Simulation summary

Calculations on the etch step (*N)2(*NH)SiF + H2O(g) → (*N)2SiF(OH)···*NH2 (H2O adding across the Si-N back bond (to *NH); biaxially strained by +2%) on β-Si3N4(0001) with 6.0 NH2 and 6.0 NH per nm² (1.56 nm² cell) with HSE06-D3(BJ)//r2SCAN+rVV10 (remark: not checked against measurements) yield an adsorption energy before reaction (negative if bound) of -0.41 eV and a reaction energy (from the separated reactants to the product) of 0.61 eV.
With transition-state theory on rev-vdW-DF2//r2SCAN+rVV10, we obtain for the reaction C4H10O3P* + H* → BuPO3H2 at a full inhibitor layer of butylphosphonic acid (bound by BuPO3H2 + OH* → PC4H10O3* + H2O; 3.3 per nm²) on amorphous HfO2 with 6.7×10¹⁴ OH/cm² (1.19 nm² cell) (remark: r2SCAN+rVV10 missed its lab check on layers' densities and losses; an unconfirmed saddle; one patch of a glass that a learned potential made; other bonds change too; with estimated vibrations) a Arrhenius activation energy of the forward reaction (250 °C) of 0.66 eV and a log10 of the rate constant of the forward reaction in s⁻¹ (250 °C) of 7.5.
Calculations on C on Si's site next to interstitial F in diamond cubic Si (space group Fd-3m) (charge -1, atom: C with 4 Si at 1.97 to 2.07 Å and 1 F at 2.46 Å, part of the defect) with PBEsol ΔSCF on r2SCAN geometries (remark: such values missed their lab check; one k-point can split like atoms by about 0.3 eV) yield a core-level C 1s binding-energy shift (relative to C on Si's site at charge 0) of -0.66 eV.
With HSE06 on r2SCAN+rVV10 geometries, we obtain for In-doped layered hexagonal AlN (8.33% of cation sites, layers held flat) (clamped to the wurtzite phase's (0001) plane at -3% biaxial strain, one quasi-random Al44In4N48 cell) (remark: not checked against measurements) a highest filled level relative to the wurtzite film's (aligned at the anions) of 0.84 eV and a lowest empty level relative to the wurtzite film's (aligned at the anions) of -0.18 eV.
With RPBE, we obtain for diffusion of interstitial O in fcc Rh (path: the lowest for long-range travel) (remark: the same calculation in PBEsol missed its lab check) a migration volume (positive if pressure raises the barrier) of 0.9 Å³, a slope of the migration barrier with tensile biaxial strain in the (111) plane (minimum over orientations) of -116 meV/%, a slope of the migration barrier with tensile biaxial strain in the (111) plane (maximum over orientations) of 11 meV/% and a slope of the migration barrier with tensile strain under uniaxial stress along [100] of -6 meV/%.
Calculations on a substrate-free alpha-Al2O3 film (R-3c corundum) with (0001) orientation and 8 layers of cations (indexed on a 4.8 × 4.8 × 13.0 Å cell, with 2 H2O taken up on each face per 20 Å² cell) with r2SCAN+rVV10 (remark: not checked against measurements) yield a mean bond length of O bound to 3 cations (at the surface) of 1.80 Å, a mean Bader charge of O bound to 3 cations (at the surface) of -1.65 e, a mean bond length of OH bound to 1 cation (at the surface) of 1.75 Å, a mean Bader charge of OH bound to 1 cation (at the surface) of -0.80 e, a mean bond length of OH bound to 3 cations (at the surface) of 1.93 Å and a mean Bader charge of OH bound to 3 cations (at the surface) of -0.90 e.
With r2SCAN with half a core hole, we obtain for an O atom (neighbours Ga at 1.85 Å (which has 4 O), Zn at 2.01 Å (4 O), Zn at 2.04 Å (3 O), Zn at 2.29 Å (4 O); 3.11 Å from the defect) at an O vacancy (charge 0; the missing O was bonded to 1 In and 2 Zn; nearest metals Zn at 1.6 Å, Zn at 1.7 Å, In at 1.9 Å, Zn at 3.0 Å and Zn at 3.0 Å) in amorphous In-Ga-Zn oxide (In:Ga:Zn = 1:3:6) (remark: such values missed their lab check; a learned potential made the glass) a shift of the onset of the O K-edge absorption (relative to the same atom without the defect) of -0.32 eV and a shift of the centroid of the O K-edge absorption (relative to the same atom without the defect) of -0.16 eV.
Calculations on diffusion of interstitial H in NbN (space group P-6m2) (at the highest saddle for diffusion in three dimensions, H next to 1 N, host N displaced off the lattice sites) with r2SCAN yield a Bader charge of H of 0.14 e and a Bader volume of H of 1.8 Å³.
With RPBE on rescaled rev-vdW-DF2 geometries, we obtain for N_W in W(100) (site depth 1.5 Å) (N relaxes off the site) (remark: the same calculation in rev-vdW-DF2 missed its lab check on pure metals; metastable, as a structure with a displaced host atom lies over 1 eV lower) a substitution energy (N taken from gaseous NH3 minus 3/2 H2, W returned to solid W) of 0.65 eV and a segregation energy (from the like site 4.6 Å deep, negative if this site is favored) of -2.64 eV.
With ωB97M-V//r2SCAN+rVV10, we obtain for the reaction O-H* + Ta(NtBu)(NEt2)3 → O-Ta(NtBu)(NEt2)2* + HNEt2 (first ligand exchange) on hydroxylated hexagonal La2O3(0001), with 10.0 OH per nm² (1.20 nm² cell) (remark: not checked against measurements; includes a rearrangement after desorption) a desorption energy of the gaseous product of -0.66 eV.
Calculations on Al substituting for Ru at the asymmetric 35.4° grain boundary (1 -4 1)/(-11 -4 5) (Σ27) in CsCl-type RuAl (lowest arrangement found, 1.77 antisite atoms per nm²) with PBEsol + Landauer transport (remark: the same calculation in r2SCAN missed its lab check on pure metals' clean boundaries) yield a specific resistance of 1.52 fΩ m², a mean electron reflection probability (incident from the (1 -4 1) grain) of 66.5 %, a mean electron reflection probability (incident from the (-11 -4 5) grain) of 67.5 % and a Landauer conductance per area of 0.4416 ×10¹⁵ S/m².
With HSE06-D3(BJ)//r2SCAN+rVV10, we obtain for the reaction O-Ta(NtBu)(NEt2)2* + H2O → O-Ta(NtBu)(NEt2)(OH)* + HNEt2 (co-reactant's ligand exchange; following O-H* + Ta(NtBu)(NEt2)3 → O-Ta(NtBu)(NEt2)2* + HNEt2; the grafted Ta is bonded to two O of the surface) on a-InGaZnO4 surface, OH coverage 6.9 nm⁻² (1.16 nm² cell) (remark: r2SCAN+rVV10 missed its lab check on barriers; a higher saddle may lie on the way; one patch of a glass that a learned potential made; the reference surface relaxed to a lower form) an activation barrier (from the adsorbed state) of 0.93 eV, a transition-state energy (relative to the separated reactants) of -0.01 eV and a reverse barrier (from the adsorbed products) of 0.68 eV.
With r2SCAN+rVV10, we obtain for a β-Ga2O3 film (C2/m phase, (010) orientation, free-standing, 10 cation layers) (indexed on a 12.2 × 3.0 × 5.8 Å cell, at +2% biaxial strain, bare) (remark: this method missed its lab check) a change from the bulk in the spacing between cation layers 1 and 2 (counted from the surface, mean of both faces) of 13.3 %, a change from the bulk in the spacing between cation layers 2 and 3 (counted from the surface, mean of both faces) of -3.5 %, a change from the bulk in the spacing between cation layers 3 and 4 (counted from the surface, mean of both faces) of 2.3 %, a change from the bulk in the spacing between cation layers 4 and 5 (counted from the surface, mean of both faces) of -1.5 % and a change from the bulk in the spacing between cation layers 5 and 6 (counted from the surface, mean of both faces) of 1.2 %.
With CCSD(T)//PBE0-D3(BJ), we obtain for the gas-phase reaction ZrCl3(OtBu) → ZrCl3 + OtBu (remark: not checked against measurements) a bond dissociation enthalpy at 298 K of 509.2 kJ/mol.
With PBEsol, we obtain for rock salt AlN with Mg on 4.17% of the cation sites and Ti on 4.17% of the cation sites (stress-free, one quasi-random Al44Mg2Ti2N48 cell) (remark: the same calculation in r2SCAN+rVV10 missed its lab check) an energy relative to the wurtzite phase of 167.4 meV per formula unit.
With B2GP-PLYP-D3(BJ)//ωB97X-D3(BJ), we obtain for the gas-phase dissociative electron attachment e⁻ + 4-MeOC6H4NH2 → C6H6NO⁻ (SMILES Nc1ccc([O])cc1) + CH3 (parent molecule: 4-methoxyaniline) (remark: not checked against measurements) a thermochemical threshold energy at 0 K of 0.65 eV.